Calculated properties

low-density a-InGaZnO₄ model with ρ = 4.75 g·cm⁻³, In atom (neighbours O at 2.08, 2.09, 2.10, 2.20 and 2.27 Å; nearest metal Zn at 3.04 Å; 4.8 Å from the defect) at an O vacancy holding one H (charge 0; as H on metal; the missing O was bonded to 2 In and 1 Ga; nearest metals Ga at 1.8 Å, In at 2.3 Å, Zn at 2.9 Å, In at 3.0 Å and Ga at 3.1 Å) by LAK on r2SCAN geometries (remark: not checked against measurements; a learned potential made the glass; the isotropic part lacks core polarization; this form is never the stable one in HSE06) -> a_iso(¹¹⁵In) 164 MHz, weakest principal hyperfine coupling to the indium-115 nucleus 160 MHz, second-strongest principal hyperfine coupling to the indium-115 nucleus 161 MHz, principal ¹¹⁵In hyperfine coupling constant of greatest magnitude 171 MHz